Computed values

DFT-r2SCAN run on CsCl-type IrAl(110) with 4.0 Cl atoms per nm², deposited at random and annealed, mean of 2 samples, 101 Å² surface cell finished: mean Al-Cl bond length between added atoms and substrate = 2.46 Å, mean Ir-Cl bond length between added atoms and substrate = 2.50 Å
DFT-r2SCAN run on fcc Al(111) with one adsorbed Cl atom per cell, 111 Å² surface cell finished: mean Al-Cl bond length between added atoms and substrate = 2.18 Å
DFT-r2SCAN run on D513 Cu2Al3(11-20) with one adsorbed Cl atom per cell, 142 Å² surface cell finished: mean Al-Cl bond length between added atoms and substrate = 2.38 Å